DFT results

Calculations on a F-43m SiC(110)/Fm-3m GeTe(100) heterostructure with r2SCAN+rVV10 with HSE06 band edges yield an Ev(SiC) - Ev(GeTe) of -1.43 eV and an Ec(SiC) - Ec(GeTe) of 0.51 eV.
With r2SCAN+rVV10 with HSE06 band edges, we obtain for F-43m BAs(110) on I-42m Cu2CdSiTe4(110) an Ev(BAs) - Ev(Cu2CdSiTe4) of -0.22 eV and an Ec(BAs) - Ec(Cu2CdSiTe4) of 0.40 eV.
Calculations on a Pm-3m Na3OCl(100)/Pm-3m SrTiO3(100) heterostructure with r2SCAN+rVV10 with HSE06 band edges yield an Ev(Na3OCl) - Ev(SrTiO3) of -0.49 eV and an Ec(Na3OCl) - Ec(SrTiO3) of -0.16 eV.
With r2SCAN+rVV10 with HSE06 band edges, we obtain for R-3m YOF(0001) on Pmc21 ScAlN2(010) [wurtzite (10-10)] an Ev(YOF) - Ev(ScAlN2) of -2.93 eV and an Ec(YOF) - Ec(ScAlN2) of -0.48 eV.
Calculations on an I-42d CdSnP2(110)/P-4m2 AlGaAs2(100) [zincblende (110)] heterostructure with r2SCAN+rVV10 (remark: not checked against measurements) yield an Ev(CdSnP2) - Ev(AlGaAs2) of -0.07 eV and an Ec(CdSnP2) - Ec(AlGaAs2) of -0.61 eV.
Calculations on a P-4m2 Ga2AsP(001) [zincblende (100)]/F-43m ZnS(100) heterostructure, fit 2 with r2SCAN+rVV10 with dielectric-dependent hybrid r2SCAN band edges (remark: not checked against measurements) yield an Ev(Ga2AsP) - Ev(ZnS) of 1.33 eV and an Ec(Ga2AsP) - Ec(ZnS) of -0.79 eV.
With r2SCAN+rVV10 with HSE06 band edges, we obtain for a R-3c Al2O3(01-12)/Fmmm Cs2P3(001) heterostructure an Ev(Al2O3) - Ev(Cs2P3) of -6.24 eV and an Ec(Al2O3) - Ec(Cs2P3) of 0.57 eV.
With r2SCAN+rVV10 with HSE06 band edges, we obtain for R-3m Ba3P2O8(01-15) on Pnma BaH2(011) an Ev(Ba3P2O8) - Ev(BaH2) of -2.23 eV and an Ec(Ba3P2O8) - Ec(BaH2) of 0.95 eV.